First-principles data

the gas-phase reaction of Nb(N(CH3)2)5 with CH3OH to form Nb(N(CH3)2)4(CH3O) and HN(CH3)2 was studied in ωB97M-V//ωB97X-D3(BJ), where its Eckart tunnelling correction κ for the highest-energy TS at 100 °C equals 1, its Eckart tunnelling correction κ for the highest-energy TS at 200 °C equals 1, its Eckart tunnelling correction κ for the highest-energy TS at 300 °C equals 1 and its Eckart tunnelling correction κ for the highest-energy TS at 400 °C equals 1.

HBr adsorbed on hydroxylated MgO(111), with 13.1 bridging OH per nm² (coverage 1.09 per nm², intact) was studied in HSE06-D3//r²SCAN+rVV10 (remark: not checked against measurements; at best metastable, as a reacted form is lower in r2SCAN+rVV10), where its energy of adsorption, negative when adsorption is favorable equals -0.27 eV.

Within PBEsol + harmonic transition-state theory on rescaled r²SCAN geometries and vibrations, P hopping between interstitial positions in intermetallic TiAl3 (space group I4/mmm) (on the way P takes a site of Al and pushes that atom out, in the fastest direction, along [001]) (remark: not checked against measurements; most of the impurity would be trapped at vacancies, so a measured diffusivity would be lower) is found to have a log10 of the diffusion coefficient in m²/s at 100 °C of -22.9, a log10 of the diffusion coefficient in m²/s at 400 °C of -15.2, a log10 of the diffusion coefficient in m²/s at 800 °C of -11.6, a diffusion activation energy Q (from the slope of the Arrhenius plot at 400 °C) of 1.28 eV and a log10 D0 (D0 in m²/s, T = 400 °C) of -5.5.

Rh(CH2CHCH2)(CO)2 adsorbed on (110)-oriented, Al/Rh-terminated RhAl after prior adsorption of 4.0 Al(CH3) per nm² (1.01 nm² cell) was studied in r²SCAN+rVV10//rev-vdW-DF2 (remark: the same calculation in rev-vdW-DF2 missed its lab check on clean surfaces; an adsorbed state may be short-lived), where its Ead (negative = bound) equals -2.94 eV and its ΔΔE_ads vs. clean surface (positive = weaker binding) equals 0.38 eV.

a single Ge atom adsorbed on W(100) was studied in r²SCAN+rVV10 (remark: this method missed its lab check on barriers; the slab's magnetism may be an artefact), where its Ea for hopping along the fast-diffusion direction equals 1.756 eV, its adatom migration barrier for hopping in the second most favourable direction equals 1.905 eV and its E_exch, barrier for swapping with a top-layer atom equals 2.330 eV.

Within rev-vdW-DF2, the reaction Ru(cymene)(chd)* → Ru(cyclo[CH2CHCHCHCHCH])(cymene)* + H* on Ru(10-15) precovered with 5.9 NH per nm² (1.69 nm² cell, chd: 1,3-cyclohexadiene, cymene: p-cymene) (remark: the layer rearranges into a higher form than its reference, and a lower one may exist; the search may have missed a lower arrangement of the layer) is found to have a breaking C-H bond distance at the TS of 1.46 Å, a magnitude of the TS imaginary frequency with the slab atoms held fixed of 771 cm^-1, a Bader charge on the adsorbate in the transition state (net) of -0.71 e and a ΔZPE‡ (forward) of -0.10 eV.

Within r²SCAN, Be migration by the interstitial mechanism in θ-Al2O3 (space group C2/m) (path: the lowest for long-range travel along one line, charge +2) (remark: a rival form or path lies close; not checked against measurements) is found to have a lowest principal value of the elastic dipole difference, saddle point minus orientation-averaged ground state (positive = expansive) of -11.5 eV, an intermediate principal component of the activation elastic dipole, saddle point minus orientation-averaged ground state (positive if it expands the crystal) of -1.5 eV and a highest principal value of the activation elastic dipole tensor (saddle point minus orientation-averaged ground state, positive for expansion) of 14.2 eV.

Within r²SCAN+rVV10, atomic N adsorbed on Pt(111), with a quarter layer of O in fcc hollows (2×2) (coverage 0.94 per nm²) (remark: the program warned about an electronic state; a lower site may have been missed; at best metastable, as a reacted form is lower in r2SCAN+rVV10; a bond of the surface opens) is found to have an E_def(surface) of 2.43 eV, an interaction term of the adsorption energy, with adsorbate and surface in their deformed geometries of -6.38 eV, a nonlocal correlation contribution to the adsorption energy (dispersion) of -0.10 eV, a zero-point energy change upon adsorption (ΔZPE) of 0.11 eV and a highest normal-mode wavenumber of the adsorbate in the harmonic approximation of 1263 cm^-1.